DFT results

## adsorbed Mn monomer on compressively strained Mo(110) (3%, biaxial)
r2SCAN+rVV10 results
shortest distance to an Mo atom at the transition state of the lowest-barrier hop: 2.58 Å
Δz from the clean surface's topmost atom, at the saddle point of the hop with the lowest activation energy: 2.17 Å
Bader charge at the saddle point for the most favorable hop: 0.31 e
absolute Hirshfeld spin moment of the adatom at the saddle point of the easiest hop: 4.46 Bohr magnetons